Computed values

1. gas-phase dissociative electron attachment e⁻ + BCl2(dmae) → BCl(dmae)⁻ (as loosely held pieces) + Cl, dmae: 2-dimethylaminoethoxo: CCSD(T)//ωB97X-D3(BJ) (remark: not checked against measurements) thermochemical onset at 0 K 4.31 eV
2. gas-phase dissociative electron attachment e⁻ + SbMe2(NiPr2) → SbMe2⁻ + NiPr2: r²SCAN-D4//ωB97X-D3(BJ) (remark: not checked against measurements) thermochemical onset at 0 K 1.15 eV
3. gas-phase dissociative electron attachment e⁻ + Co(vtms)(CO)2(NO) → Co(vtms)(CO)2 + NO⁻, vtms: vinyltrimethylsilane: PBE0-D3(BJ)//ωB97X-D3(BJ) (remark: not checked against measurements) thermochemical onset at 0 K 1.12 eV
4. the gas-phase ion-pair formation e⁻ + InMe(OtBu) → In(OtBu)⁺ + CH3⁻ + e⁻: CCSD(T)//ωB97X-D3(BJ) (remark: not checked against measurements) thermochemical onset at 0 K 8.84 eV
5. gas-phase dissociative ionization e⁻ + YCl2(NEt2) → YCl(NEt2) + Cl⁺ + 2 e⁻: r²SCAN-D4//ωB97X-D3(BJ) (remark: not checked against measurements) thermochemical onset at 0 K 18.36 eV
6. gas-phase dissociative ionization e⁻ + SbCl2(NHtBu) → SbCl2 + NHtBu⁺ (rearranged) + 2 e⁻: PBE0-D3(BJ)//ωB97X-D3(BJ) (remark: not checked against measurements) thermochemical onset at 0 K 7.56 eV
7. gas-phase dissociative electron attachment e⁻ + Pd(OH)(dmap) → Pd(dmap)⁻ (rearranged) + OH, dmap: 1-dimethylamino-2-propoxo: B2GP-PLYP-D3(BJ)//ωB97X-D3(BJ) (remark: not checked against measurements) thermochemical onset at 0 K 2.05 eV
8. the gas-phase dissociative ionization e⁻ + MgH(NMe2) → MgH + NMe2⁺ (rearranged) + 2 e⁻: ωB97M-V//ωB97X-D3(BJ) (remark: not checked against measurements) thermochemical onset at 0 K 8.71 eV